Simulation summary

[rev-vdW-DF2//r2SCAN+rVV10] hydroxylated monoclinic HfO2(-111), with 2.3 terminal OH and 2.3 bridging OH per nm², reaction O-H* + RuCp2 → O-Ru(C5H5)* + CpH (RuCp2 = bis(cyclopentadienyl)ruthenium), 1.31 nm² cell (remark: r2SCAN+rVV10 missed its lab check on barriers; the reference surface relaxed to a lower form): activation energy Ea referenced to the adsorbed state = 1.81 eV, energy of the transition state with respect to the separated reactants = 1.16 eV
[transition-state theory on r2SCAN+rVV10] bare TiN(100), reaction [C11H19O2]* + Mo(CO)6 → [C11H19O2]Mo(CO)5* + CO at a full inhibitor layer of 2,2,6,6-tetramethyl-3,5-heptanedione (enol) (bound by Hthd → C11H19O2* + ½ H2; 1.7 per nm²), 1.78 nm² cell, gas at 10 Pa (remark: not checked against measurements; from a constrained structure, not a true saddle; its electronic state is in doubt; with estimated vibrations): log10 of the net turnover frequency in s⁻¹ at 150 °C, neglecting competing reactions = -22.1, log10 of the net turnover frequency in s⁻¹ at 250 °C, neglecting competing reactions = -18.3, log10 of the net turnover frequency in s⁻¹ at 350 °C, neglecting competing reactions = -15.6
[optB88-vdW//r2SCAN+rVV10] bare Ru(0001), inhibitor layer of benzenethiol (bound by PhSH → C6H5S* + ½ H2), 1.57 nm² cell (remark: r2SCAN+rVV10 missed its lab check on layers' densities and losses): areal density at saturation (limit: no sites left, or further molecules bound more than 2.0 eV less strongly than the first) = 2.5 molecules per nm²
[transition-state theory on rev-vdW-DF2//r2SCAN+rVV10] clean W(110) surface, reaction Mo(CO)6 → Mo(CO)5* + CO* at a full inhibitor layer of (dimethylamino)dimethyl(octyl)silane (bound by SiMe2(nOct)(NMe2) → SiC11H26N* + CH3*; 1.3 per nm²), less one molecule per cell,, supercell area 1.48 nm², p_gas = 10 Pa (remark: not checked against measurements; an upper limit; with estimated vibrations): base-10 logarithm of the reactive sticking coefficient, 250 °C = 0.0
[optB88-vdW//r2SCAN+rVV10] clean Cu(110) surface, reaction Ru(tmm)(CO)3 → Ru(tmm)(CO)2* + CO* (Ru(tmm)(CO)3 = tricarbonyl(trimethylenemethane)ruthenium), 1.08 nm² supercell (remark: r2SCAN+rVV10 missed its lab check on barriers; a higher saddle may lie on the way): energy of the transition state with respect to the separated reactants = -1.23 eV
[ωB97M-V//r2SCAN+rVV10] amorphous SiO2 with 4.1 OH/nm², reaction O-H* + Mo(MeCp)(CO)2(NO) → O-Mo(CO)2(NO)* + MeCpH (Mo(MeCp)(CO)2(NO) = dicarbonyl(methylcyclopentadienyl)(nitrosyl)molybdenum) at a full inhibitor layer of bis(dimethylamino)dimethylsilane (bound by SiMe2(NMe2)2 + H* → SiC4H12N* + C2H7N; 2.1 per nm²), 1.45 nm² supercell (remark: not checked against measurements; one patch of a glass that a learned potential made; the slab has a lower form): ΔEr for forming the adsorbed products from the non-interacting reactants = -0.07 eV, overall energy change of reaction from isolated reactants to isolated products = 0.70 eV